Calculated properties

Lu3Sc3TaO12 (R3, #146) was studied in hybrid DFT (HSE06), where its calculated band gap equals 0.00 eV.